Simulation summary

amorphous InGaZnO4 of low density (4.75 g/cm³), In atom (bonded to 5 O; 2.53 Å from the defect) at interstitial H (charge +1; as a hydroxyl; nearest metals In at 2.5 Å, In at 2.5 Å, Zn at 2.6 Å, In at 2.7 Å and In at 2.7 Å)
functional: r2SCAN
remark: not checked against measurements; a learned potential made the glass; without the cell's charged background, about 0.2 eV higher per unit of positive charge; with the core hole its sign may differ
initial-state indium 1s core-electron binding energy minus its mean value in the film without defects: 0.24 eV
initial-state In 1s core-level shift (CLS) from the same atom's binding energy in the pristine structure: 0.35 eV